We ran r2SCAN on MnPdAu4Ni6 (Pmm2) and found that its density of states within about 0.4 eV of the Fermi level is 0.944 states/eV per atom, its spin polarisation near the Fermi level is -59.02 % and its largest spin moment on one atom is 3.741 μB.
When BaSr2Y3Ag3In3 (Imm2, #44) is calculated with PBEsol, the volume is 27.6 Å³ per atom.
We ran PET-MAD-S 1.6 (machine-learned potential) on Cd4ZnSeTe4 (Cm, #8) and found that its volume is 32.4 Å³ per atom.
We ran r2SCAN on MgCo6P4 (P-6m2, #187) and found that its density of states within about 0.4 eV of the Fermi level is 0.542 states/eV per atom.
When the (010) surface of Ni5Ge (Cmmm) (5.2 Å film) is calculated with PBEsol, the magnetic moment is 0.23 μB per atom.
When D019 Mn3Ga is calculated with rMS-RPBEl (remark: not the ground state), the density of states within about 0.4 eV of the Fermi level is 0.826 states/eV per atom, the spin polarisation near the Fermi level is -50.04 % and the largest spin moment on one atom is 3.433 μB. As measured, it has an ordered moment of 2.4 μB (D0_19, for Mn).
We ran PBEsol on a Zn_Ag center in Ag3AsO4 (P-43n, #218) (1 in every 12 substituted) and found that its substitution energy is -2.06 eV.
When TiTa2Mo6 (P-31m, #162) is calculated with LDA (remark: doubtful: it includes the strain energy of another functional's geometry), the formation energy is -0.11 eV per atom.
We ran HSE03 on Sc2Rh4ZnSn (R-3m, #166) and found that its density of states within about 0.4 eV of the Fermi level is 0.217 states/eV per atom.
When a neutral La_Ag center in BaLaAgS3 (C2/m, #12) (36-atom simulation cell) is calculated with r2SCAN+D3(BJ) (remark: doubtful: the moment doesn't fit the electron count, so bands are partly filled on this k-mesh), the net spin moment of the cell is 1 μB and the largest spin moment on one atom is 0.171 μB.
We ran r2SCAN on a (100)-oriented slab of TiRhSi (~12 Å thick, outermost Ti replaced by Hf) and found that its work function is 3.12 eV.
We ran r2SCAN on a neutral V_W center (14-fold site) in Nb5W4Al (P4/mmm, #123) (40-atom simulation cell) and found that its mean outward shift of the defect site's first shell of neighbours is -0.021 Å and its largest shift of a host atom is 0.065 Å.
When a neutral V_Mg center (next to 12 Co, 1 Mg and 3 Nb) in Mg3NbCo8 (P3m1, #156) (36-atom simulation cell) is calculated with r2SCAN (remark: doubtful), the net spin moment of the cell is 36.25 μB.
When ScInO3 (R3) is calculated with LDA, the theoretical widest gap near the Fermi level is 2.996 eV and the theoretical gap between filled and empty levels is 2.996 eV.
When a (10-10) slab of Cd2ZnS3 (P63mc, #186) (3.5-Å-thick slab) is calculated with HSE06, the surface energy is 0.26 J/m².
We ran LDA (VWN) on Bi substituting for Au in L12 AuCu3 (Pm-3m) (1 in 8) and found that its density of states within about 0.4 eV of the Fermi level is 0.289 states/eV per atom.